Calculated properties

compound, space group, method, remark, result, experiment
cubic Heusler GaMn3, -, r²SCAN, not the ground state, DOS near EF (about ±0.2 eV) 0.944 states/eV per atom; average band velocity magnitude at EF 3.389 10⁵ m/s; spin polarisation near the Fermi level -60.15 %; max. atomic spin moment ms 3.815 Bohr magnetons, "GaMn3 (D0_22, I4/mmm): ordered moment = 3.29 μB (for Mn, 2b site, total magnitude, tilted 21 deg from c-axis, neutron diffraction)"
Li5SbO, F-43m, r²SCAN, -, directional harmonic mean hole mass ⟨1/mh*⟩⁻¹ 0.326 mₑ, -